DFT results

PET-OMat-S (machine-learned potential) run on Ni3 Y1 in Pm-3m, #221 finished: B0 = 118 GPa
SevenNet-0 (machine-learned potential) run on InGa3AlN5 in Imm2 finished: B0 = 169 GPa
CHGNet 0.3.0 (machine-learned potential) run on GeWO5 in Pmma finished: B0 = 211 GPa
MACE-MPA-0 (machine-learned potential) run on Pt3Cd in Pm-3m finished: B0 = 171 GPa
SevenNet-0 (machine-learned potential) run on C1 Si2 Sn2 in R3m, #160 finished: B0 = 57 GPa
SevenNet-l3i5 (machine-learned potential) run on As2 In7 P4 Sb1 in Cm, #8 finished: B0 = 50 GPa
SCC-DFTB (tight binding) run on Si in Ia-3 finished: B0 = 101 GPa [observed: bulk modulus = 117 GPa (Si-III (bc8), pressure derivative fixed at 5, compression)]
DFT-r2SCAN run on Au1 Ga2 Li1 in Fm-3m, #225 finished: B0 = 81 GPa
PW91 run on Li2TiWO6 in R3 finished: B0 = 87 GPa
PET-OMat-S (machine-learned potential) run on Cu1 P2 Pb1 in I-42d, #122 finished: B0 = 63 GPa
DFT (LDA) run on Sc2AlN3 in P-3m1 finished: B0 = 234 GPa
PET-OMat-S (machine-learned potential) run on Be1 Hg1 S2 in P3m1, #156 finished: B0 = 63 GPa